DFT results

Nb4VMn5 (space group P4/mmm) was studied in HSE06, where its calculated bandgap equals 0.00 eV.
the (110) AuCuPt<sub>4</sub> surface (space group P4/mmm) (t<sub>film</sub> = 7.8 Å) was studied in vdW-DF3-opt1, where its calculated bandgap equals 0.00 eV.
the (010) AsIn<sub>3</sub>P<sub>2</sub> surface (space group Cc) (t<sub>film</sub> = 12.6 Å) was studied in r²SCAN, where its calculated bandgap equals 1.26 eV.
CaP<sub>2</sub>Pd<sub>4</sub> (space group P4<sub>2</sub>/mnm) was studied in HSE06, where its calculated bandgap equals 0.00 eV.
Within HSE06, the (11-20) Br<sub>6</sub>GeTlY surface (space group P312) (t<sub>film</sub> = 3.6 Å) (remark: doubtful: the cell's symmetry or starting geometry may have kept it from a lower structure) is found to have a calculated bandgap of 3.56 eV.
the (100) AlMg<sub>2</sub>NaSe<sub>4</sub> surface (space group I-42m) (t<sub>film</sub> = 9.4 Å) was studied in HSE06, where its calculated bandgap equals 2.50 eV.
Within r²SCAN, the (110) CoHfRuZr surface (space group F-43m) (t<sub>film</sub> = 6.7 Å) is found to have a calculated bandgap of 0.00 eV.
the (100) Co<sub>4</sub>FeNi<sub>8</sub> surface (space group C2/m) (t<sub>film</sub> = 11.7 Å) was studied in HSE06, where its calculated bandgap equals 0.00 eV.
A 2D sheet of monoclinic Mo4ReS9Te (space group No. 8) (1 layer) was studied in HSE06+D3(BJ), where its calculated bandgap equals 0.00 eV.
Ba<sub>2</sub>S<sub>2</sub>Se<sub>2</sub>Ta (space group I4/mmm) was studied in rev-vdW-DF2, where its calculated bandgap equals 0.00 eV.
Within BEEF-vdW, the (010) surface of AgCu5 (space group Cmmm) (10.9 Å film) is found to have a calculated bandgap of 0.00 eV.
The (100) surface of CdHg2S3 (space group I-4m2) (4.1 Å film) was studied in HISS+SOC, where its calculated bandgap equals 2.68 eV.
Within AM05, the (001) surface of LaNiCu2 (space group P-1) (6.0 Å film) is found to have a calculated bandgap of 0.00 eV.
Within HSE06, AsCl<sub>6</sub>Li<sub>2</sub>Rb (space group R-3) is found to have a calculated bandgap of 4.51 eV.
Within r²SCAN, AgBi<sub>4</sub>CuPt<sub>2</sub> (space group P2/m) is found to have a calculated bandgap of 0.00 eV.
Within HSEsol+SOC, the (11-20) HfN<sub>3</sub>NbTi surface (space group P3m1) (t<sub>film</sub> = 7.7 Å) is found to have a calculated bandgap of 0.00 eV.
Within HSE06, Hf<sub>3</sub>In<sub>2</sub>PdPt<sub>2</sub>Zn (space group Amm2) is found to have a calculated bandgap of 0.00 eV.
Within HSE06, the (110) Li<sub>2</sub>SiZn surface (space group F-43m) (t<sub>film</sub> = 6.3 Å) is found to have a calculated bandgap of 0.00 eV.
Within HSE06, CMo<sub>4</sub>P (space group I422) is found to have a calculated bandgap of 0.00 eV.
Within HSE06, the (010) surface of Sr6S5Se (space group C2/m) (12.7 Å film) is found to have a calculated bandgap of 3.03 eV.
Hf<sub>4</sub>Rh<sub>5</sub>Sc (space group P4/mmm) was studied in HISS, where its calculated bandgap equals 0.00 eV.
Fe<sub>2</sub>GeSi (space group P4/mmm) was studied in SCAN, where its calculated bandgap equals 0.00 eV.
Within HSE12, the (11-20) C<sub>2</sub>PSiZr<sub>4</sub> surface (space group P-6m2) (t<sub>film</sub> = 6.7 Å) is found to have a calculated bandgap of 0.00 eV.
The (110) surface of Mg4AgIn5 (space group P4/mmm) (4.5 Å film) was studied in PBEsol, where its calculated bandgap equals 0.00 eV.
A (100) slab of RhRu<sub>5</sub> (film thickness ca. 12 Å, Miller–Bravais indices {10-11} in the hexagonal parent, Ni substitution at the outermost Ru positions) was studied in HSE06, where its calculated bandgap equals 0.00 eV.
the (001) AgCa<sub>2</sub>GaN surface (space group P2<sub>1</sub>/m) (t<sub>film</sub> = 7.4 Å) was studied in vdW-DF-C09, where its calculated bandgap equals 0.00 eV.
Within HSE06, Hf<sub>6</sub>La<sub>7</sub>Y (space group Amm2) is found to have a calculated bandgap of 0.00 eV.
As<sub>4</sub>In<sub>5</sub>P (space group I4/mmm) was studied in optPBE-vdW, where its calculated bandgap equals 0.00 eV.
the (001) AsSc<sub>2</sub> surface (space group P4/nmm) (t<sub>film</sub> = 7.4 Å) was studied in vdW-DF-cx, where its calculated bandgap equals 0.00 eV.
Within r²SCAN, orthorhombic ZnHg3SSeTe2 (space group Fmm2, no. 42) (remark: doubtful: the gap is so narrow that the bands may be crossed or inverted) is found to have a calculated bandgap of 0.03 eV.
Within HSE06, S<sub>5</sub>SeZn<sub>6</sub> (space group R3) is found to have a calculated bandgap of 3.15 eV.
Within mBEEF, GeTaV (space group P-62m) is found to have a calculated bandgap of 0.00 eV.